Calculated properties

| crystal | symmetry | system | functional | remark | result | experimental value |
|---|---|---|---|---|---|---|
| orthorhombic ordered Ba$_{0.5}$Sr$_{0.5}$ZrO$_3$ | Amm2 | - | optB88-vdW | - | direction-averaged hole mass m$_h$ (harmonic mean) 1.317 m0 | - |
| SrIn2P2 | P63/mmc | - | PBE | - | direction-averaged hole mass m$_h$ (harmonic mean) 0.103 m0 | - |
| orthorhombic ordered Sn$_{0.25}$Si$_{0.75}$O$_2$ | Cmmm | ε$_{biax}$ = +2% in the (001) plane, all other strains zero | PBE | - | direction-averaged hole mass m$_h$ (harmonic mean) 1.477 m0; mean in-plane stress σ$_∥$ (positive = tensile) 8.293 GPa | - |
| monoclinic ordered In$_{0.625}$Ga$_{0.375}$Se$_{0.625}$S$_{0.375}$ | Pm | - | r2SCAN+D3(BJ) | - | direction-averaged hole mass m$_h$ (harmonic mean) 0.311 m0 | - |
| ordered WS$_{1.5}$Se$_{0.5}$ | - | nanosheet, under an in-plane biaxial strain of +2% | GFN1-xTB (tight binding) | - | direction-averaged hole mass m$_h$ (harmonic mean) 1.025 m0; strain energy 9.745 meV/atom; mean in-plane stress (σ$_{xx}$ + σ$_{yy}$)/2 (negative in compression) 2.501 N/m | - |
| orthorhombic ordered Ga$_{0.75}$Al$_{0.25}$P$_{0.75}$Sb$_{0.25}$ | Pmm2 | in the Ga$_3$AlAs$_3$Sb lattice | r2SCAN | - | direction-averaged hole mass m$_h$ (harmonic mean) 0.174 m0 | - |
| orthorhombic KLaTi$_2$O$_6$ | Amm2 | - | PBEsol | doubtful | direction-averaged hole mass m$_h$ (harmonic mean) 1.432 m0 | - |
| rhombohedral ordered K$_{0.5}$Na$_{0.5}$NbO$_3$ | R3m | - | PBEsol | doubtful | direction-averaged hole mass m$_h$ (harmonic mean) 1.564 m0 | - |
| trigonal Y$_3$ScO$_6$ | P3m1 | in the La$_3$ScO$_6$ lattice | PBEsol | doubtful | direction-averaged hole mass m$_h$ (harmonic mean) 1.168 m0 | - |
| orthorhombic perovskite barium metaplumbate | - | uniaxial [100] strain of +1% | PBEsol | doubtful: the gap is so narrow that the bands may be inverted | direction-averaged hole mass m$_h$ (harmonic mean) 1.625 m0 | - |
| orthorhombic Sr$_2$HgP$_2$ | Ibam | - | PBE+D3 | - | direction-averaged hole mass m$_h$ (harmonic mean) 0.308 m0 | - |
| trigonal InGa$_3$Al$_2$N$_6$ | P3m1 | ε$_{biax}$ = +2.4% in the (0001) plane, all other strains zero | PBE | - | direction-averaged hole mass m$_h$ (harmonic mean) 0.580 m0; strain energy 16.37 meV/atom; mean in-plane stress σ$_∥$ (positive = tensile) 8.725 GPa | - |
| monoclinic ordered Sn$_{0.2}$Si$_{0.8}$C | Cm | uniaxial [010] strain of +0.5% | PBEsol | - | direction-averaged hole mass m$_h$ (harmonic mean) 0.625 m0; strain energy 0.321 meV/atom; uniaxial stress (tension positive) 1.873 GPa | - |
| rhombohedral InAlO$_3$ | R3c | - | PBE | - | direction-averaged hole mass m$_h$ (harmonic mean) 2.664 m0; modulus of rigidity (Hill average) 94.40 GPa; Young's modulus E in the Hill approximation 238.4 GPa; C$_{11}$ 351.6 GPa; C$_{12}$ 142.9 GPa | - |
| trigonal Hf$_2$SnO$_6$ | P-3m1 | - | r2SCAN | - | direction-averaged hole mass m$_h$ (harmonic mean) 0.966 m0 | - |
| tetragonal BaMoS$_4$ | I4$_1$/a | uniaxial ε_[001] = -3%, ε$_⊥$ = 0 | r2SCAN | - | direction-averaged hole mass m$_h$ (harmonic mean) 1.255 m0; strain energy 4.336 meV/atom; uniaxial stress (tension positive) -1.576 GPa | - |
| trigonal Al$_5$InN$_6$ | P31m | - | RPBE | - | direction-averaged hole mass m$_h$ (harmonic mean) 0.669 m0 | - |
| tetragonal RbCuTiN$_2$ | P-4m2 | - | r2SCAN | - | direction-averaged hole mass m$_h$ (harmonic mean) 1.500 m0 | - |
| monoclinic Pb3SSeTe | Cm | - | revTPSS | - | direction-averaged hole mass m$_h$ (harmonic mean) 0.261 m0 | - |
| trigonal NaAgBr$_2$ | P3m1 | - | PBE | - | direction-averaged hole mass m$_h$ (harmonic mean) 1.145 m0 | - |
| 4H-tin disulfide | - | - | r2SCAN+D3(BJ) | - | direction-averaged hole mass m$_h$ (harmonic mean) 1.392 m0 | - |
| hexagonal diamond silicon | - | biaxial ε$_∥$ = -0.5%, (10-10) plane | PBE | - | direction-averaged hole mass m$_h$ (harmonic mean) 0.263 m0; strain energy 0.668 meV/atom; mean in-plane stress σ$_∥$ (positive = tensile) -1.055 GPa | unstrained Si (Fd-3m): hole mass = 0.49 m_e (300 K) |
| monoclinic ordered LaCl$_{1.5}$Br$_{1.5}$ | Pm | - | PBEsol | doubtful | direction-averaged hole mass m$_h$ (harmonic mean) 0.899 m0 | - |
| 2H-MoTe2 | P63/mmc | at 1 GPa | PBEsol | - | direction-averaged hole mass m$_h$ (harmonic mean) 1.467 m0 | - |